We ran r²SCAN+rVV10 on SrLa5Sb6 (C2/m) and found that its calculated energy band gap is 0.00 eV.